{"compound": "acetylacetone (enol) adsorbed on chlorinated α-Al2O3(0001), with 5.1 terminal Cl and 5.1 bridging OH per nm²", "system": "coverage 0.73 per nm², intact", "method": "ωB97M-V//r2SCAN+rVV10", "remark": "not checked against measurements", "ΔE_ads (negative means binding) [eV]": -1.23}
{"compound": "Mo((CH3)3CN)2(N(CH3)2)2 adsorbed on Mo(110) precovered with 4.6 CO per nm²", "system": "in-plane cell area 1.75 nm²", "method": "r2SCAN+rVV10//rev-vdW-DF2", "remark": "the same calculation in rev-vdW-DF2 missed its lab check on clean surfaces", "binding energy to the surface (negative if bound) [eV]": -5.10, "change in adsorbate binding energy from the clean surface (positive = weakened, negative = strengthened) [eV]": 0.18}
{"compound": "CO adsorbed on (110)-oriented, Al/Rh-terminated RhAl after predeposition of 11.9 Al atoms per nm²", "system": "in-plane cell area 1.01 nm²", "method": "RPBE//rev-vdW-DF2", "remark": "the same calculation in rev-vdW-DF2 missed its lab check on clean surfaces; the surface itself rearranges", "binding energy to the surface (negative if bound) [eV]": -0.08, "change in adsorbate binding energy from the clean surface (positive = weakened, negative = strengthened) [eV]": 1.45}
{"compound": "Si₂H₆ adsorbed on the CH₃-precovered Si-terminated NbSi₂(101̄2) surface (7.8 CH₃/nm²)", "system": "in-plane cell area 1.53 nm²", "method": "rev-vdW-DF2", "remark": "this method missed its lab check on clean surfaces; the surface itself rearranges; an adsorbed state may be short-lived; it may split as it lands; may include a further rebuilding of the surface", "binding energy to the surface (negative if bound) [eV]": -0.27}
{"compound": "atomic I adsorbed on Si-terminated MnP-type RhSi(011) (axes b < a < c) precovered with 20.2 Rh per nm²", "system": "1.58 nm² cell", "method": "r2SCAN+rVV10//rev-vdW-DF2", "remark": "the same calculation in rev-vdW-DF2 missed its lab check on clean surfaces", "binding energy to the surface (negative if bound) [eV]": -3.90, "change in adsorbate binding energy from the clean surface (positive = weakened, negative = strengthened) [eV]": -1.31}
{"compound": "Si₃H₈ at the Si-terminated (111) surface of CoSi₂ precovered by 1.3 iPr-amd per nm²", "system": "1.49 nm² cell, iPr-amd: N,N'-diisopropylacetamidinate", "method": "optB88-vdW//rev-vdW-DF2", "remark": "the same calculation in rev-vdW-DF2 missed its lab check on clean surfaces", "binding energy to the surface (negative if bound) [eV]": -0.56}
{"compound": "GeH4 adsorbed on bare rutile TiO2(110)", "system": "coverage 0.87 per nm², intact", "method": "HSE06-D3//r2SCAN+rVV10", "remark": "not checked against measurements; depends on the slab's thickness; at best metastable, as a reacted form is lower in r2SCAN+rVV10", "ΔE_ads (negative means binding) [eV]": -0.58}
{"compound": "F₂ adsorbate on a hydroxylated monoclinic HfO₂(001) surface with a bridging OH coverage of 7.6 per nm²", "system": "molecular adsorbate, areal density 0.95 nm⁻²", "method": "r2SCAN+rVV10", "remark": "not checked against measurements; at best metastable, as a reacted form is lower in r2SCAN+rVV10", "ΔE_ads (negative means binding) [eV]": -0.22}
{"compound": "Rh(CH2CHCH2)(CO)2 adsorbed on Rh(111) precovered with 7.9 CO per nm²", "system": "1.01 nm² cell", "method": "r2SCAN+rVV10//rev-vdW-DF2", "remark": "the same calculation in rev-vdW-DF2 missed its lab check on clean surfaces; the slab's lower magnetic state isn't used", "binding energy to the surface (negative if bound) [eV]": -2.83, "change in adsorbate binding energy from the clean surface (positive = weakened, negative = strengthened) [eV]": 0.96}
{"compound": "Al(CH3CH(CH2)CH3)2(N(CH3)2) adsorbed on Al-terminated D023-ZrAl3(110)", "method": "r2SCAN+rVV10//rev-vdW-DF2", "remark": "the same calculation in rev-vdW-DF2 missed its lab check; some starts fell apart, so it may be short-lived", "binding energy to the surface (negative if bound) [eV]": -2.14, "formation energy ΔE_f with respect to solid aluminum and gaseous CH₄, NH₃ and H₂ [eV]": 5.49}
{"compound": "Ru(tmm)(CO)3 adsorbed on Ru(10-15) precovered with 8.9 CO per nm²", "system": "1.69 nm² cell, tmm: trimethylenemethane", "method": "rev-vdW-DF2", "remark": "this method missed its lab check on clean surfaces; an adsorbed state may be short-lived", "binding energy to the surface (negative if bound) [eV]": -2.74}
{"compound": "ZnEt2 adsorbed on hydroxylated monoclinic ZrO2(001), with 7.5 bridging OH per nm²", "system": "coverage 0.93 per nm², intact", "method": "RPBE-D3//r2SCAN+rVV10", "remark": "not checked against measurements", "ΔE_ads (negative means binding) [eV]": -0.93}